Simulation summary

We ran PBEsol on HSE06 geometries on palladium at the gallium position in zinc-blende gallium(III) arsenide (-1 charge state, spin-1, near-C_3v symmetry) (remark: the ground state is unsure; sensitive to the k-mesh) and found that its net spin magnetization summed over all As sites is 1.11 electrons, its net spin magnetization summed over all Ga sites is 0.33 electrons and its net spin magnetization summed over all Pd sites is 0.56 electrons.